At the r2SCAN+U+rVV10 level, CoWTeO6 (P21212, orthorhombic) shows a layer electron affinity of 4.50 eV, a layer thickness between outermost nuclei of 7.48 Å, a layer spacing in the crystal of 8.72 Å and a shortest contact between layers of 2.85 Å.
According to r²SCAN, a Ru2FeAl(110) slab (Fm-3m, cubic) (Ru2FeAl termination above Ru2FeAl) has a moment within spheres of topmost atoms (Fe) of 3.24 μB.
According to r2SCAN with HSE06 band edges, the O_{i} defect in YOF (P21/c, monoclinic) has a unpaired electrons (charge +2) of 0.00, a unpaired electrons (charge +1) of 1, a unpaired electrons (charge 0) of 0.00 and a unpaired electrons (charge -2) of 0.00.
At the r2SCAN on a learned potential's paths level, migration of the barium vacancy in high-temperature BaSiO3 (ion charge: 2, path: the easiest that leads in all three directions) shows a migration barrier in all three directions of 1.22 eV.
At the r2SCAN+rVV10 level, SrScP (P4/nmm) shows an energy of formation of -1.06 eV/atom.
According to r2SCAN with HSE06 band edges, the Bi_{Ba} defect in monoclinic Ba2BiSbO6 (remark: further charges may be stable) has a zero phonon line (hole capture at charge 0) of 2.04 eV, a relaxation energy (hole capture at charge 0) of 1.65 eV, a mean phonon energy (hole capture at charge 0) of 26 meV, a lower bound on the Huang Rhys factor (hole capture at charge 0) of 62.3 and a classical barrier to nonradiative capture (hole capture at charge 0) of 0.02 eV.
At the RPA+ on r2SCAN's orbitals level, migration of the iodine vacancy in rock-salt NaI (singly positive) shows a migration barrier (one hop, over the shortest distance, 4.57 Å) of 0.77 eV.
At the r²SCAN level, a Be2GeSiN4(102) slab (I-4, tetragonal) (Be2GeSiN4 termination above Be2GeSiN4) shows a mean surface energy of 2.64 J/m², a filled surface states above valence top of 1.32 eV, an empty surface states below conduction bottom of 1.42 eV and a mean tensile surface stress averaged over directions of -0.4 N/m.
According to r²SCAN, a Sc4In2O(001) slab (I4/mmm, tetragonal) (Sc termination above In) has an outer atoms move out from slab middle (Sc) of -0.12 Å.
At the r²SCAN level, the (001) face of wilkmanite (Ni3Se4) (Se termination above Ni) shows a tensile surface stress averaged over directions of 2.0 N/m.
According to r2SCAN with HSE06 band edges, the Vac_{Ba} defect in BaPt2P3 (P21/c, monoclinic) (defect formation energy minimized over growth conditions) (remark: further charges may be stable) has a formation energy with Fermi level in mid gap of 1.38 eV.
According to HSE06, the Vac_{O} defect in GaAlO3 (Pna21, orthorhombic) (4a site at (0.15, 0.83, 0.82)) (remark: further charges may be stable) has a transition level above valence band (+2/+1) of 4.11 eV, a transition level below conduction band (+2/+1) of 1.17 eV, a transition level above valence band (+1/0) of 4.13 eV and a transition level below conduction band (+1/0) of 1.15 eV.
According to r²SCAN, the (103) surface of SrNi2Ge2 (I4/mmm) (ending in Ni over Ge) has a surface energy of 0.90 J/m2.
According to r²SCAN, a Hf3ZrO8(102) slab (P-1, triclinic) (4 O termination above 2 O) has a surface energy of 1.58 J/m2.
At the r²SCAN level, a BaZn2V2O8(0001) slab (P-3, trigonal) (a half-occupied layer of Ba termination above 3 O, from the bulk band edges) shows an electron affinity of 1.23 eV.
According to HSE06, the N_{S} defect in Ba3Sb2S7 (C2/c, monoclinic) (frac. coords [0.05, 0.25, 0.18], Wyckoff symbol 8f) has a transition level above valence band (+1/0) of 0.89 eV, a transition level below conduction band (+1/0) of 1.89 eV, a transition level above valence band (0/-1) of 1.95 eV and a transition level below conduction band (0/-1) of 0.83 eV.
At the r2SCAN+rVV10 level, MgAsS3 (C2/m, monoclinic) shows a layer strain when freed of 0.0 %, a layer spacing in the crystal of 6.57 Å and a shortest contact between layers of 3.72 Å.
At the r2SCAN+rVV10 with HSE06 band edges level, the H_{i} defect in anti-CdCl2-type Cs2O (defect formation energy minimized over growth conditions) (remark: further charges may be stable) shows a formation energy with Fermi level at valence band top (charge +1) of -1.39 eV and a formation energy with Fermi level at valence band top (charge -1) of 3.00 eV.
At the DD-RSH-CAM level, the Ge_{B} defect in CaGe(BO3)2 (R-3, rhombohedral) shows a transition level above valence band (+1/-1) of 6.43 eV and a transition level below conduction band (+1/-1) of 2.54 eV.
According to r2SCAN with HSE06 band edges, interstitial O in K2Zr(BO3)2 (R-3m) (in the growth that favours it most) has a formation energy with Fermi level in mid gap of 2.25 eV.
According to r2SCAN+rVV10, an Ag2HgSnTe2Se2(001) slab (C2, monoclinic) (a half-occupied layer of Hg termination above Te, from the bulk band edges) has an electron affinity of 5.02 eV.
According to PBE0, the (Sn_{Ga}–Fe_{Ga}) defect complex in β-Ga2O3 has a binding energy (positive if they attract) (Fe_Ga(0) + Sn_Ga(+1) → Fe_Ga–Sn_Ga(+1)) of 0.03 eV and a binding energy (positive if they attract) (Fe_Ga(-1) + Sn_Ga(+1) → Fe_Ga–Sn_Ga(0)) of 0.46 eV.
According to r²SCAN, the Vac_{Cu}^{0} defect in PdCu4 (P42/m, tetragonal) (Wyckoff position 2f at (0.5, 0.5, 0.25), in the Cu-rich limit) has a unrelaxed formation energy of 1.16 eV and a change of net moment of 0.0 μB.
According to r²SCAN, the Vac_{Sn}^{0} defect in ZrSnTe (P4/nmm, tetragonal) (in the tin-rich limit) has a unrelaxed formation energy of 1.49 eV and a change of net moment of 0.0 μB.